DFT results

Compound; Symmetry; Theory; Net moment [μB/atom]
Cr1 Gd2 Mn1 O6; P21/c; r2SCAN+U; 0.70